Computed values

When the reaction [C6H17N2Si]* + Hf(NMe2)4 → NMe2* + [C6H17N2Si]Hf(NMe2)3* (Hf(NMe2)4 = tetrakis(dimethylamido)hafnium) at a full inhibitor layer of bis(dimethylamino)dimethylsilane (bound by SiMe2(NMe2)2 → SiC6H17N2* + ½ H2; 1.9 per nm²) on bare Ru(0001) (1.57 nm² cell, gas at 10 Pa) is calculated with transition-state theory on optB88-vdW//r2SCAN+rVV10 (remark: not checked against measurements; from a constrained structure, not a true saddle; the final products' energy is unknown; with estimated vibrations), the common logarithm of the net per-site reaction rate in s⁻¹ at 150 °C, competition from other reactions ignored is -27.1, the common logarithm of the net per-site reaction rate in s⁻¹ at 250 °C, competition from other reactions ignored is -23.2 and the common logarithm of the net per-site reaction rate in s⁻¹ at 350 °C, competition from other reactions ignored is -20.5.

We ran transition-state theory on optB88-vdW//r2SCAN+rVV10 on the reaction [C7H17NO2Si]H* + MoO2Cl2 → [C7H17NO2Si]MoO2Cl* + HCl at a full inhibitor layer of (3-aminopropyl)triethoxysilane (bound by APTES + H* → SiC7H18NO2* + C2H6O; 1.4 per nm²), less one molecule per cell, on amorphous SiO₂ with 4.1×10¹⁴ OH/cm² (10 Pa gas pressure, 1.45 nm² cell) (remark: not checked against measurements; one patch of a glass that a learned potential made; the slab has a lower form; with estimated vibrations) and found that its common logarithm of the net per-site reaction rate in s⁻¹ at 250 °C, competition from other reactions ignored is -0.6, its common logarithm of the net per-site reaction rate in s⁻¹ at 400 °C, competition from other reactions ignored is -0.5 and its common logarithm of the net per-site reaction rate in s⁻¹ at 550 °C, competition from other reactions ignored is -0.4.

We ran transition-state theory on rev-vdW-DF2//r2SCAN+rVV10 on the reaction [C2H3O2]* + Hf(NO3)4 → NO3* + [C2H3O2]Hf(NO3)3 at a full inhibitor layer of acetic acid (bound by AcOH + NH2* → C2H3O2* + NH3; 4.3 per nm²) on a-Si₃N₄ with 4.3 NH₂/nm² and 4.3 NH/nm² (10 Pa gas pressure, 1.16 nm² cell) (remark: not checked against measurements; from a constrained structure, not a true saddle; its edge-sharing tetrahedra may be unusually reactive; one patch of a glass that a learned potential made; the slab has a lower form; with estimated vibrations) and found that its common logarithm of the net per-site reaction rate in s⁻¹ at 150 °C, competition from other reactions ignored is -23.8, its common logarithm of the net per-site reaction rate in s⁻¹ at 250 °C, competition from other reactions ignored is -20.0 and its common logarithm of the net per-site reaction rate in s⁻¹ at 350 °C, competition from other reactions ignored is -17.3.

We ran transition-state theory on rev-vdW-DF2//r2SCAN+rVV10 on the reaction [C2H3O2]* + Ta(NMe2)5 → NMe2* + [C2H3O2]Ta(NMe2)4* (Ta(NMe2)5 = pentakis(dimethylamido)tantalum) at a full inhibitor layer of acetic acid (bound by AcOH → C2H3O2* + ½ H2; 7.4 per nm²) on bare (110) face of tungsten (10 Pa gas pressure, 1.48 nm² cell) (remark: not checked against measurements; a surface atom is drawn up, over an unknown barrier; from a constrained structure, not a true saddle; the final products' energy is unknown; with estimated vibrations) and found that its common logarithm of the net per-site reaction rate in s⁻¹ at 150 °C, competition from other reactions ignored is -95.5, its common logarithm of the net per-site reaction rate in s⁻¹ at 250 °C, competition from other reactions ignored is -78.4 and its common logarithm of the net per-site reaction rate in s⁻¹ at 350 °C, competition from other reactions ignored is -66.8.

When the reaction O-H* + HfCp(OMe)3 → O-Hf(OMe)3* + CpH (HfCp(OMe)3 = (cyclopentadienyl)trimethoxohafnium) on amorphous HfO₂ with 6.7×10¹⁴ OH/cm² (10 Pa gas pressure, 1.19 nm² cell) is calculated with transition-state theory on r2SCAN+rVV10 (remark: this method missed its lab check on sticking probabilities; one patch of a glass that a learned potential made; with estimated vibrations), the common logarithm of the net per-site reaction rate in s⁻¹ at 150 °C, competition from other reactions ignored is 0.0, the common logarithm of the net per-site reaction rate in s⁻¹ at 250 °C, competition from other reactions ignored is 2.6, the common logarithm of the net per-site reaction rate in s⁻¹ at 350 °C, competition from other reactions ignored is 3.9 and the common logarithm of the net per-site reaction rate in s⁻¹ at 450 °C, competition from other reactions ignored is 3.8.

When the reaction Mo(CO)6 → Mo(CO)5* + CO at a full inhibitor layer of ethanethiol (bound by EtSH + OH* → C2H5S* + H2O; 4.5 per nm²) on amorphous Al2O3 with 7.2 OH per nm² (1.11 nm² cell, gas at 10 Pa) is calculated with transition-state theory on ωB97M-V//r2SCAN+rVV10 (remark: not checked against measurements; from a constrained structure, not a true saddle; one patch of a glass that a learned potential made; the slab has a lower form; with estimated vibrations), the common logarithm of the net per-site reaction rate in s⁻¹ at 150 °C, competition from other reactions ignored is -27.2, the common logarithm of the net per-site reaction rate in s⁻¹ at 250 °C, competition from other reactions ignored is -21.9 and the common logarithm of the net per-site reaction rate in s⁻¹ at 350 °C, competition from other reactions ignored is -18.4.

When the reaction BuCHCH2 → C6H11* + H* (by C-H scission; BuCHCH2 = 1-hexene) on bare Mo(110) (1.12 nm² cell, gas at 10 Pa) is calculated with transition-state theory on r2SCAN+rVV10 (remark: this method missed its lab check on sticking probabilities), the common logarithm of the net per-site reaction rate in s⁻¹ at 150 °C, competition from other reactions ignored is 4.4, the common logarithm of the net per-site reaction rate in s⁻¹ at 250 °C, competition from other reactions ignored is 4.4, the common logarithm of the net per-site reaction rate in s⁻¹ at 350 °C, competition from other reactions ignored is 4.4 and the common logarithm of the net per-site reaction rate in s⁻¹ at 450 °C, competition from other reactions ignored is 4.3.